1. reaction MoCl5(g) + 11/2 SiHCl3(g) + H2(g) → MoSi2(s) + 7/2 SiCl4(g) + 15/2 HCl(g): r2SCAN+rVV10//rev-vdW-DF2 (remark: this method missed its lab check, putting depositions too far uphill) electronic reaction energy 1.25 eV, reaction free energy with each gas at 1 bar (200 °C) -0.59 eV, reaction free energy with each gas at 1 bar (300 °C) -0.96 eV, reaction free energy with each gas at 1 bar (400 °C) -1.32 eV
2. reaction Co(Me-amd)2(g) + 7/4 BH3(g) → Co(s) + 7/4 BH2N(C(CH3)(NCH3))(CH3)(g) + 1/4 N2(g) + CH4(g), Me-amd: N,N'-dimethylacetamidinate: r2SCAN+rVV10//rev-vdW-DF2 (remark: this method missed its lab check, putting depositions too far uphill) electronic reaction energy -4.73 eV, reaction free energy with each gas at 1 bar (200 °C) -4.53 eV, reaction free energy with each gas at 1 bar (300 °C) -4.52 eV, reaction free energy with each gas at 1 bar (400 °C) -4.51 eV
3. the reaction Ni(tmeda)Cl2(g) + 4/7 N2O(g) → Ni(s) + 6/7 tmeda(g) + 2/7 HCN(g) + 4/7 CO(g) + 4/7 N2(g) + 2 HCl(g), tmeda: tetramethylethylenediamine: optB88-vdW//rev-vdW-DF2 (remark: this method missed its lab check, putting depositions too far uphill) electronic reaction energy 0.84 eV, reaction free energy with each gas at 1 bar (200 °C) -1.62 eV, reaction free energy with each gas at 1 bar (300 °C) -2.05 eV, reaction free energy with each gas at 1 bar (400 °C) -2.48 eV
4. reaction Ni(iPr-dad)2(g) + SiCl4(g) + 8 H2(g) → NiSi(s) + 4 CH3CHCH2(g) + 2 C2H4(g) + 4 HCl(g) + 4 NH3(g), iPr-dad: 1,4-diisopropyl-1,4-diazabutadiene: r2SCAN+rVV10//rev-vdW-DF2 (remark: this method missed its lab check, putting depositions too far uphill) electronic reaction energy 2.20 eV, reaction free energy with each gas at 1 bar (200 °C) -1.65 eV, reaction free energy with each gas at 1 bar (300 °C) -2.58 eV, reaction free energy with each gas at 1 bar (400 °C) -3.48 eV
5. the reaction Cu(hfac)(vtms)(g) + 5/2 H2(g) + 4 O2(g) → Cu(s) + vtms(g) + 5 CO2(g) + 6 HF(g), hfac: hexafluoroacetylacetonate, vtms: vinyltrimethylsilane, SiC5H12: rev-vdW-DF2 (remark: this method missed its lab check, putting depositions too far uphill) electronic reaction energy -19.27 eV, reaction free energy with each gas at 1 bar (200 °C) -22.37 eV, reaction free energy with each gas at 1 bar (300 °C) -23.07 eV, reaction free energy with each gas at 1 bar (400 °C) -23.77 eV
6. reaction Ru(dmpd)2(g) + 7/3 H2O(g) → Ru(s) + 11/6 Hdmpd(g) + 7/6 CO2(g) + 7/3 H2(g), Hdmpd: 2,4-dimethyl-1,3-pentadiene, dmpd: 2,4-dimethylpentadienyl: RPBE//rev-vdW-DF2 (remark: this method missed its lab check, putting depositions too far uphill) electronic reaction energy -0.59 eV, reaction free energy with each gas at 1 bar (200 °C) -2.58 eV, reaction free energy with each gas at 1 bar (300 °C) -2.90 eV, reaction free energy with each gas at 1 bar (400 °C) -3.23 eV